Computed values

- Hf$_{3}$Si$_{3}$N$_{8}$ in Pm, no. 6: DFT-PBE ⟨d⟩ from the Hf site to its 4 NNs 2.045 angstrom
- HfSi2Ge3 in Cm: DFT-PBEsol ⟨d⟩ from the Hf site to its 4 NNs 2.722 angstrom
- Hf$_{2}$SiN$_{4}$ in Pm, no. 6: DFT (LDA) ⟨d⟩ from the Hf site to its 4 NNs 2.010 angstrom
- In2HfSiO7 in Cm: DFT-PBEsol ⟨d⟩ from the Hf site to its 4 NNs 1.960 angstrom
- Y$_{2}$Hf$_{2}$O$_{7}$ in C2/m, no. 12: DFT-PBEsol ⟨d⟩ from the Hf site to its 4 NNs 1.973 angstrom
- W$_{3}$HfSi$_{5}$ in Cm, no. 8: DFT-r2SCAN ⟨d⟩ from the Hf site to its 4 NNs 2.586 angstrom
- HfGe2SiO8 in C2: DFT-PBE ⟨d⟩ from the Hf site to its 4 NNs 1.946 angstrom
- HfGe$_{3}$Si$_{2}$N$_{8}$ in C2, no. 5: DFT-PBEsol ⟨d⟩ from the Hf site to its 4 NNs 2.021 angstrom
- HfSiN$_{2}$O in Cm, no. 8: DFT-PBE ⟨d⟩ from the Hf site to its 4 NNs 2.062 angstrom
- GeHf$_{2}$N$_{4}$ in Pm, no. 6: DFT-PBEsol ⟨d⟩ from the Hf site to its 4 NNs 2.027 angstrom
- HfSiO$_{4}$ in P2, no. 3: DFT-PBEsol ⟨d⟩ from the Hf site to its 4 NNs 1.928 angstrom
- HfSi$_{3}$O$_{8}$ in C2, no. 5: DFT-PBE ⟨d⟩ from the Hf site to its 4 NNs 1.948 angstrom